First-principles data

crystal & symmetry & functional & result \\
\hline
Ruddlesden-Popper Ba2ZrO4 & - & r2SCAN for the defects, against the other code's G0W0 band edges & p-type Fermi-level pinning energy relative to the G₀W₀ valence band maximum 1.26 eV; n-type doping limit below the G0W0 CBM -0.27 eV \\
Sc2Ge2O7 & Fd-3m & r2SCAN for the defects, against the other code's G0W0 band edges & p-type Fermi-level pinning energy relative to the G₀W₀ valence band maximum 2.02 eV; n-type doping limit below the G0W0 CBM 2.03 eV \\
Sr4CaO5 & I4/m & r2SCAN+rVV10 for the defects, against the other code's G0W0 band edges & p-type Fermi-level pinning energy relative to the G₀W₀ valence band maximum 0.74 eV; n-type doping limit below the G0W0 CBM 0.09 eV \\
Ca2Ni3O8 & C2/m & r2SCAN for the defects, against the other code's G0W0 band edges & p-type Fermi-level pinning energy relative to the G₀W₀ valence band maximum 0.46 eV; n-type doping limit below the G0W0 CBM -0.44 eV \\
potassium amide & P21/m & r2SCAN+rVV10 for the defects, against the other code's G0W0 band edges & p-type Fermi-level pinning energy relative to the G₀W₀ valence band maximum 2.82 eV; n-type doping limit below the G0W0 CBM 0.28 eV \\
monoclinic barium orthotitanate & - & r2SCAN for the defects, against the other code's G0W0 band edges & p-type Fermi-level pinning energy relative to the G₀W₀ valence band maximum 1.60 eV; n-type doping limit below the G0W0 CBM 0.53 eV \\
NiAs-type barium oxide & P63/mmc & r2SCAN for the defects, against the other code's G0W0 band edges & p-type Fermi-level pinning energy relative to the G₀W₀ valence band maximum 0.40 eV; n-type doping limit below the G0W0 CBM -0.33 eV \\
cristobalite-type boron arsenate & - & r2SCAN for the defects, against the other code's G0W0 band edges & p-type Fermi-level pinning energy relative to the G₀W₀ valence band maximum 2.61 eV; n-type doping limit below the G0W0 CBM 1.84 eV \\
Sc2In4O9 & P-3c1 & r2SCAN for the defects, against the other code's G0W0 band edges & p-type Fermi-level pinning energy relative to the G₀W₀ valence band maximum 1.25 eV; n-type doping limit below the G0W0 CBM -0.57 eV \\
BaLa2ZnO5 & I4/mcm & r2SCAN for the defects, against the other code's G0W0 band edges & p-type Fermi-level pinning energy relative to the G₀W₀ valence band maximum 1.24 eV \\
barium indate & Ima2 & r2SCAN for the defects, against the other code's G0W0 band edges & p-type Fermi-level pinning energy relative to the G₀W₀ valence band maximum 0.65 eV; n-type doping limit below the G0W0 CBM -0.37 eV \\
α-SrSiO3 & C2/c & r2SCAN for the defects, against the other code's G0W0 band edges & p-type Fermi-level pinning energy relative to the G₀W₀ valence band maximum 2.20 eV; n-type doping limit below the G0W0 CBM 0.76 eV \\
praseodymium stannate & Fd-3m & r2SCAN for the defects, against the other code's G0W0 band edges & p-type Fermi-level pinning energy relative to the G₀W₀ valence band maximum 1.49 eV; n-type doping limit below the G0W0 CBM 0.01 eV \\
BaZn2O3 & Cmc21 & r2SCAN for the defects, against the other code's G0W0 band edges & p-type Fermi-level pinning energy relative to the G₀W₀ valence band maximum 0.91 eV; n-type doping limit below the G0W0 CBM 0.24 eV \\
BaAgSF & P4/nmm & r2SCAN for the defects, against the other code's G0W0 band edges & p-type Fermi-level pinning energy relative to the G₀W₀ valence band maximum 0.01 eV; n-type doping limit below the G0W0 CBM 1.02 eV \\
corundum-type indium oxide & R-3c & r2SCAN for the defects, against the other code's G0W0 band edges & p-type Fermi-level pinning energy relative to the G₀W₀ valence band maximum 1.27 eV; n-type doping limit below the G0W0 CBM -2.19 eV \\
Ba6SrZr(BO3)6 & R-3 & r2SCAN for the defects, against the other code's G0W0 band edges & p-type Fermi-level pinning energy relative to the G₀W₀ valence band maximum 2.14 eV; n-type doping limit below the G0W0 CBM 1.75 eV \\
cotunnite hafnium oxide & - & r2SCAN for the defects, against the other code's G0W0 band edges & p-type Fermi-level pinning energy relative to the G₀W₀ valence band maximum 1.72 eV; n-type doping limit below the G0W0 CBM -0.24 eV \\
NdInO3 & Pnma & r2SCAN for the defects, against the other code's G0W0 band edges & p-type Fermi-level pinning energy relative to the G₀W₀ valence band maximum 1.10 eV; n-type doping limit below the G0W0 CBM 0.26 eV \\
cadmium metaarsenate & P-31m & r2SCAN for the defects, against the other code's G0W0 band edges & p-type Fermi-level pinning energy relative to the G₀W₀ valence band maximum 1.98 eV; n-type doping limit below the G0W0 CBM -0.32 eV \\
Sr3Ga2O6 & I4/mmm & r2SCAN for the defects, against the other code's G0W0 band edges & p-type Fermi-level pinning energy relative to the G₀W₀ valence band maximum 1.36 eV; n-type doping limit below the G0W0 CBM -0.04 eV \\
Ca3Ti2O7 & Cmc21 & r2SCAN for the defects, against the other code's G0W0 band edges & p-type Fermi-level pinning energy relative to the G₀W₀ valence band maximum 1.72 eV; n-type doping limit below the G0W0 CBM -0.67 eV \\
Y3O4Br & Cmcm & r2SCAN for the defects, against the other code's G0W0 band edges & p-type Fermi-level pinning energy relative to the G₀W₀ valence band maximum 1.24 eV; n-type doping limit below the G0W0 CBM -0.17 eV \\
pyrochlore Y2Ti2O7 & Fd-3m & r2SCAN+rVV10 for the defects, against the other code's G0W0 band edges & p-type Fermi-level pinning energy relative to the G₀W₀ valence band maximum 1.66 eV; n-type doping limit below the G0W0 CBM 0.37 eV \\